| formula | space group | functional | remark | mixing energy relative to PbS and SrS in the Fm-3m structure [meV/atom] |
|---|---|---|---|---|
| PbSrS2 | P4/mmm | HSE06 | doubtful: it includes the strain energy of another functional's geometry | -21.80 |
| PbSr3S4 | Pm-3m | PBE0-1/3 | doubtful: it includes the strain energy of another functional's geometry | -15.95 |